Computed values

ordered Sb2.5P3As0.5Ga [R3m] (in the unit cell of In5Ga2P6As) was studied in r2SCAN, where its near-Fermi-level density of states (DOS, window half-width ≈ 0.4 eV) equals 0.350 states/eV per atom.